Calculated properties

- Sr2Cu4AlGe3 [P-4m2], neutral Ge vacancy (4-fold site), 30-atom cell, from the pure elements: DFT-r2SCAN ΔEf 2.14 eV
- NbMo3As6 [Cm], Vac_As^× defect (site 4 of 6), 30-atom cell, from the pure elements: PET-OMat-S (machine-learned potential) ΔEf 2.61 eV
- BaCrSeO6 [C2], neutral O interstitial, 27-atom cell, from the pure elements: DFT-HSE06 (remark: doubtful: it includes the strain energy of another functional's geometry) ΔEf 1.06 eV
- ScNbPt2Sn2 [Pmn21], Sn_Pt^× defect (next to 1 Nb, 3 Sc and 4 Sn), 24-atom cell, from the pure elements: SevenNet-0 (machine-learned potential) ΔEf 2.82 eV
- Hf2GaC [R3m], neutral Hf vacancy (site 2 of 2), 28-atom cell, from the pure elements: DFT-r2SCAN ΔEf 5.09 eV
- Y3Au7Ga4 [P-1], Vac_Au^× defect (next to 6 Au, 2 Ga and 4 Y), 28-atom cell, from the pure elements: r2SCAN+SOC (remark: doubtful: it includes the strain energy of another functional's geometry) ΔEf 0.91 eV
- Sr2Au6Ge3 [P31m], neutral Au vacancy (10-fold site), 33-atom cell, from the pure elements: DFT-PBEsol (remark: doubtful: a label or description may not fit the structure that was computed) ΔEf 0.79 eV
- Hf4InN3 [P63/mmc], neutral In-on-Hf antisite (6-fold site), 48-atom cell, from the pure elements: OFR2 (remark: doubtful: it includes the strain energy of another functional's geometry) ΔEf 5.30 eV
- ordered PbS0.5Se0.5 [Cm], Vac_S^× defect (site 2 of 3), 36-atom cell, from the pure elements: r2SCAN+SOC (remark: doubtful: it includes the strain energy of another functional's geometry) ΔEf 2.14 eV
- Sr5Si2As [I4/mcm], As_i^× defect, 32-atom cell, from the pure elements: DFT-PBEsol (remark: doubtful: it relaxed to a cell whose proportions differ from the given one's by over 8%) ΔEf -0.61 eV
- ordered Sc1.5Al0.5N [P63/mmc], Vac_N^× defect, 48-atom cell, from the pure elements: DFT-r2SCAN ΔEf 4.96 eV
- La2Ni3IrGe4 [P4mm], neutral Ge-on-Ni antisite (5-fold site), 30-atom cell, from the pure elements: DFT-PBEsol ΔEf 0.41 eV